Simulation summary

Compound, Case, Theory, Remark, "Lowest segregation energy E_seg,min with respect to the most stable solute site in bulk Mo (negative if bound) [eV]"
F at the Σ3(110) twist GB in bcc Mo, 1.19 solute atoms per nm², DFT (r2SCAN), this method missed its lab check, -0.83